{"formula": "Cu4LaNi", "sg": "Cmmm, no. 65", "xc": "DFT-PBEsol", "first-shell Cu bond distance (max.) [angstrom]": 2.542}
{"formula": "Ag9CuIn2Sn4", "sg": "Cm, no. 8", "xc": "DFT-PBEsol", "remark": "doubtful", "first-shell Cu bond distance (max.) [angstrom]": 3.323}